1. amorphous-phase In$_{2}$O$_{3}$, In atom (bonded to 5 O; 3.24 Å from the defect) at interstitial H (charge +1; as a hydroxyl; nearest metals In at 2.7 Å, In at 2.8 Å, In at 3.1 Å, In at 3.2 Å and In at 3.2 Å): HSE06 on r2SCAN geometries (remark: such values missed their lab check, which had only other elements; a learned potential made the glass; includes a lasting rearrangement of the glass) ¹¹⁵In NQCC (C_Q) -175 MHz
2. single N-for-O substitution in amorphous-phase Ga$_{2}$O$_{3}$, O site, first coordination shell in the undefected structure: 3 Ga at 1.82, 1.91, 1.95 Å: r²SCAN (remark: a learned potential made the glass; not checked against measurements, and a related check on crystals missed; a single hole may be bound too weakly; one site in one model) effective correlation energy U 0.69 eV
3. reaction Al(CH3)* → Al* + CH3* on Al-terminated θ-CuAl2(001): RPBE//rev-vdW-DF2 (remark: this method puts whole depositions too far uphill) Δ$_{r}$E for separately adsorbed species -0.16 eV
4. Cr-substituted wurtzite AlN (41.7% cation-site substitution), σ = 0, single SQS configuration, Al$_{28}$Cr$_{20}$N$_{48}$: r2SCAN+rVV10 (remark: an electronic state is unsure) average effective coordination number of Al 4.0, d$_{mean}$(Al), bond length 1.887 Å, average effective coordination number of Cr 4.0, d$_{mean}$(Cr), bond length 1.957 Å, average effective coordination number of N 3.9, d$_{mean}$(N), bond length 1.912 Å
5. Si–Cl bond cleavage by F⁻ in Si(SiH$_{3}$)$_{3}$–Cl (a cluster model of halogen-etched silicon) in aqueous solution, extra explicit waters: 3, etchant: 1 M, mechanism: associative: LC-ωPBE-D3(BJ)/SMD//B3LYP-D4 (remark: this method missed its lab check) G$_{rel}$ of the reactant complex (RC) at 25 °C, with the infinitely separated reactants set to zero 34.6 kJ/mol, relative Gibbs energy of the intermediate adduct (25 °C, separated reactants taken as zero) -10.0 kJ/mol, Gibbs free energy of the product complex relative to the separated reactants at 25 °C -22.4 kJ/mol
6. CH$_{2}$C(CH$_{2}$)N* → CH$_{2}$CN* + CH$_{2}$* on NiSi(111): non-spin-polarized r2SCAN+rVV10//rev-vdW-DF2 in VASP (remark: the same calculation in rev-vdW-DF2 missed its lab check; these minima needn't be the lowest) activation barrier of the forward step, referenced to the local minimum just before the saddle point 1.089 eV, reverse barrier height measured from the first local minimum past the saddle point 0.227 eV
7. gaseous Ti(C5Me5)(OMe)2, name: dimethoxo(pentamethylcyclopentadienyl)titanium: B2GP-PLYP-D3(BJ)//ωB97X-D3(BJ) (remark: not checked against measurements; a ground state's spin is unsure; more diffuse functions might bind the anion more; the ion is at best metastable) electron affinity E(optimized neutral) − E(optimized anion) -0.10 eV, vertical detachment energy of the anion 0.03 eV
8. gas-phase EI fragmentation PCl$_{2}$ + e⁻ → [PCl]⁺ + Cl + 2e⁻: PBE0-D3(BJ)//ωB97X-D3(BJ) (remark: not checked against measurements) reaction threshold energy from thermochemistry at 0 K 12.64 eV
9. zinc-blende Si$_{0.5}$Ge$_{0.5}$, point defect Zn$_\text{i}$, ordered-alloy cell, N↑ − N↓ equivalent to 1 μB with defect charge +1 and 0 μB with defect charge 0: HISS (remark: such values missed their lab check) luminescence band width at 0 K for capture of an electron by the defect with charge +1 0.05 eV, PL FWHM (0 K, hole capture, initial charge 0) 0.05 eV
10. gaseous CF2=CFCH=CH2, name: 1,1,2-trifluoro-1,3-butadiene: B2GP-PLYP-D3(BJ)//ωB97X-D3(BJ) (remark: not checked against measurements) vertical detachment energy of the anion 1.04 eV
11. gas-phase ion-pair production with cation rearrangement (e⁻ + CF$_{3}$CH$_{2}$OH → OCH$_{2}$CF$_{3}$⁺ + H⁻ + e⁻), parent molecule: 2,2,2-trifluoroethanol: B2GP-PLYP-D3(BJ)//ωB97X-D3(BJ) (remark: not checked against measurements) reaction threshold energy from thermochemistry at 0 K 11.73 eV
12. gaseous ZrCl3(dmp), name: trichloro(3-dimethylaminopropyl)zirconium: B2GP-PLYP-D3(BJ)//ωB97X-D3(BJ) (remark: not checked against measurements) ionisation energy (vertical) 9.08 eV, ionization energy (adiabatic) 7.88 eV, vertical electron affinity 0.24 eV, electron affinity E(optimized neutral) − E(optimized anion) 0.71 eV, vertical detachment energy of the anion 1.09 eV